CHNH adsorbed on Mo(111)
functional: rev-vdW-DF2
nearest-neighbour C_ads–Mo_surf distance: 2.17 Å
nearest-neighbour H_ads–Mo_surf distance: 2.17 Å
nearest-neighbour N_ads–Mo_surf distance: 2.25 Å
C-H bond length of the adsorbed species: 1.14 Å
C-N bond length of the adsorbed species: 1.46 Å
N-H bond length of the adsorbed species: 1.03 Å